Simulation summary

double perovskite Ca2IrMgO6 | r2SCAN | Bader partial charge averaged over Ca sites 1.61 e | Bader partial charge averaged over Mg sites 1.76 e | Bader partial charge averaged over Ir sites 2.27 e | Bader partial charge averaged over O sites -1.21 e
CdEuO7P2 (space group No. 2) | r2SCAN | Bader partial charge averaged over Eu sites 1.72 e | Bader partial charge averaged over Cd sites 1.42 e | Bader partial charge averaged over P sites 3.86 e | Bader partial charge averaged over O sites -1.55 e
C7H15ClN2O4 (space group No. 1) | r2SCAN+rVV10 | Bader partial charge averaged over C sites 0.21 e | Bader partial charge averaged over H sites 0.11 e | Bader partial charge averaged over O sites -1.06 e | Bader partial charge averaged over N sites -1.11 e | Bader partial charge averaged over Cl sites 3.30 e
Ir4MnW3 (space group No. 139) | r2SCAN | Bader partial charge averaged over W sites 0.95 e | Bader partial charge averaged over Mn sites 0.74 e | Bader partial charge averaged over Ir sites -0.90 e
TiNbMoMn (space group F-43m) | r2SCAN | Bader partial charge averaged over Ti sites 1.17 e | Bader partial charge averaged over Nb sites 0.37 e | Bader partial charge averaged over Mo sites -1.04 e | Bader partial charge averaged over Mn sites -0.49 e
CuP3Si2 (space group No. 9) | r2SCAN | Bader partial charge averaged over Cu sites 0.27 e | Bader partial charge averaged over Si sites 2.06 e | Bader partial charge averaged over P sites -1.46 e
LaTbNBr3 (space group C2/m) | r2SCAN+rVV10 | Bader partial charge averaged over La sites 1.95 e | Bader partial charge averaged over Tb sites 1.92 e | Bader partial charge averaged over N sites -1.75 e | Bader partial charge averaged over Br sites -0.71 e
NbSn (space group No. 63) | r2SCAN | Bader partial charge averaged over Nb sites 0.56 e | Bader partial charge averaged over Sn sites -0.56 e
K2Mg2PoO6 (space group C2/m) | r2SCAN | Bader partial charge averaged over K sites 0.85 e | Bader partial charge averaged over Mg sites 1.75 e | Bader partial charge averaged over Po sites 2.92 e | Bader partial charge averaged over O sites -1.36 e
C17H14O (space group No. 2) | r2SCAN+rVV10 | Bader partial charge averaged over C sites 0.03 e | Bader partial charge averaged over H sites 0.05 e | Bader partial charge averaged over O sites -1.18 e
F8Mn2Zr (space group No. 82) | r2SCAN+U | Bader partial charge averaged over Mn sites 1.69 e | Bader partial charge averaged over Zr sites 2.90 e | Bader partial charge averaged over F sites -0.78 e
AlFeS7Sm3 (space group No. 173) | r2SCAN | Bader partial charge averaged over Sm sites 1.98 e | Bader partial charge averaged over Fe sites 1.07 e | Bader partial charge averaged over Al sites 2.36 e | Bader partial charge averaged over S sites -1.34 e
Ho3AuO6 (space group P-1) | r2SCAN | Bader partial charge averaged over Ho sites 2.20 e | Bader partial charge averaged over Au sites 1.12 e | Bader partial charge averaged over O sites -1.29 e
FrH2O2P (space group No. 62) | r2SCAN | Bader partial charge averaged over Fr sites 0.92 e | Bader partial charge averaged over H sites -0.60 e | Bader partial charge averaged over P sites 3.43 e | Bader partial charge averaged over O sites -1.57 e
CrMn2V (space group No. 123) | r2SCAN | Bader partial charge averaged over V sites 0.54 e | Bader partial charge averaged over Cr sites 0.17 e | Bader partial charge averaged over Mn sites -0.35 e
CMo2PuSi2 (space group No. 123) | r2SCAN | Bader partial charge averaged over Pu sites 1.44 e | Bader partial charge averaged over Mo sites 0.60 e | Bader partial charge averaged over Si sites -0.59 e | Bader partial charge averaged over C sites -1.46 e